Calculated properties

At the DFT (r2SCAN) level, LaCu2GaAl (space group I-4m2) shows a L* value of 79, an a* value of 0.00, a color parameter b* of 3 and a chroma in the CIE L*a*b* colour space of 3.

At the DFT (r2SCAN) level, Ba<sub>2</sub>Pt<sub>5</sub>Si<sub>4</sub> (space group C2/m) shows an interband imaginary permittivity ε″ at 3 eV of 10 and an interband imaginary permittivity ε″ at 5 eV of 6.5.

According to r2SCAN+rVV10, Cl<sub>6</sub>Cu<sub>2</sub>Sn (space group R-3) has an ab-plane hole mass of 3.2 m_0 and a hole effective mass along the c axis of 42 m_0.

According to r2SCAN+rVV10, Rb2NaLaBr6 (space group P21/c) has a formation energy relative to the convex hull of 39 meV per atom, a cohesive energy per atom of 3.67 eV per atom and a crystallographic density D<sub>x</sub> of 3.81 g cm⁻³.